First-principles data

At the r2SCAN+U level, FeF3 (space group P6_3/mmc) shows a maximum on-site magnetic moment of 4.06 Bohr magnetons, a saturation magnetization of 0.00 T and a FM stabilisation energy against the most favourable competing order of -181.7 meV per magnetic atom. Experiment gives FeF3 (R-3c) a saturation magnetisation of 0.004 T (300 K). Experiment gives FeF3 (pyrochlore, Fd-3m) an ordered moment of 3.32 μB (for Fe, neutron diffraction).

According to r2SCAN meta-GGA, VRuP2 (space group P-3m1) has a maximum on-site magnetic moment of 0.76 Bohr magnetons, a saturation magnetization of 0.00 T, a spin polarization ratio at the Fermi energy (absolute value) of 0.0 % and a FM stabilisation energy against the most favourable competing order of -16 meV per magnetic atom.